{"compound": "rhombohedral Cd₂AsBr", "space_group": "R3m", "system": "at the lattice parameters of Cd₂AsI", "method": "PBE0", "calculated E_g [eV]": 0.20}
{"compound": "tetragonal TeMoO₆", "space_group": "P4/mmm", "method": "LDA", "calculated E_g [eV]": 0.00}
{"compound": "D022 TaNi₃", "space_group": "I4/mmm", "method": "PW91", "calculated E_g [eV]": 0.00}
{"compound": "monoclinic TiIrPd₂Si₄", "space_group": "Pm", "method": "PW91", "calculated E_g [eV]": 0.00}
{"compound": "tetragonal Cs₂Ge₂Cl₃Br₃", "space_group": "P4̄m2", "system": "under an applied pressure of 1 GPa", "method": "HSE", "calculated E_g [eV]": 1.18}
{"compound": "cubic Fe₃N₄", "space_group": "Fd3̄m", "method": "HSEsol", "calculated E_g [eV]": 0.00}
{"compound": "orthorhombic ScIn₂N₃", "space_group": "Cmc2₁", "system": "uniaxial [001] strain of -1%", "method": "GGA-PBEsol", "calculated E_g [eV]": 1.59}
{"compound": "tetragonal InGaAs₂", "space_group": "P4̄m2", "system": "at the lattice parameters of InGaP₂", "method": "revPBE", "remark": "doubtful: the result may owe much to the strain of another method's geometry", "calculated E_g [eV]": 0.65, "experiment": "unstrained Ga0.5In0.5As (alloy, F-43m): band gap = 0.81 eV"}